DFT results

According to DFT-r2SCAN, intermetallic Ta$_{2}$ReOs$_{3}$Al$_{2}$ [Pn$\bar{3}$m] has an atomic volume of 14.9 Å³ per atom.
According to DFT-r2SCAN, the zirconium manganese boride ZrMnB$_{4}$ [Pbam] has a calculated electronic band gap of 0.00 eV.